formula & space group & method & resistivity times mean free path along worst axis [×10⁻¹⁶ Ω m²] \\
\hline
Al$_5$Au$_3$Ba$_2$ & Ibam & r²SCAN & 24.9 \\
PtSi$_2$ & Cmce & r²SCAN & 28.3 \\
Sn$_4$ZnAu$_3$La$_2$ & P-4m2 & r²SCAN & 77.0 \\
CaCuSi2 & P21/m & r²SCAN & 104 \\